Task: estimate the PBEsol + Boltzmann transport with a constant mean free path result for Heusler ScPd2In (r2SCAN-optimized geometry) (remark: the same calculation in r2SCAN missed its lab check; the lattice has imaginary phonons at 295 K in one or more functionals).
Answer: ordinary low-field Hall coefficient R_H at 295 K (negative for electrons) 1.01 ×10⁻¹⁰ m³/C

Task: estimate the PBEsol + Boltzmann transport with a constant mean free path result for LaIrIn5 (space group P4/mmm) (r2SCAN-optimized geometry) (remark: the same calculation in r2SCAN missed its lab check).
Answer: initial slope dρ_H/dB of the ordinary Hall resistivity for B ∥ a at 295 K (negative if electron-like) 1.28 ×10⁻¹⁰ m³/C, initial slope dρ_H/dB of the ordinary Hall resistivity at 295 K for B ∥ c (negative if electron-like) -4.96 ×10⁻¹⁰ m³/C and orientationally averaged weak-field ordinary Hall coefficient at 295 K -0.798 ×10⁻¹⁰ m³/C

Task: estimate the r2SCAN + SOC + Boltzmann transport with a constant mean free path result for LaZn4 (space group Cmcm) (r2SCAN-optimized geometry with lattice parameters c < a < b) (remark: the same calculation in r2SCAN missed its lab check).
Answer: initial slope dρ_H/dB of the ordinary Hall resistivity for B ∥ a at 295 K (negative if electron-like) 1.07 ×10⁻¹⁰ m³/C, initial slope dρ_H/dB of the ordinary Hall resistivity for B ∥ b at 295 K (negative if electron-like) -1.46 ×10⁻¹⁰ m³/C, initial slope dρ_H/dB of the ordinary Hall resistivity at 295 K for B ∥ c (negative if electron-like) -2.38 ×10⁻¹⁰ m³/C and orientationally averaged weak-field ordinary Hall coefficient at 295 K -0.925 ×10⁻¹⁰ m³/C

Q: What does PBEsol + Boltzmann transport with electron-phonon scattering give for Cu3Au-type NbIr3 (remark: the same calculation in r2SCAN missed its lab check on Hall coefficients for a constant mean free path)?
A: The ordinary low-field Hall coefficient R_H at 295 K (negative for electrons) is 5.46 ×10⁻¹⁰ m³/C and the 295 K carrier Hall mobility (phonon scattering only) is 72 cm² V⁻¹ s⁻¹.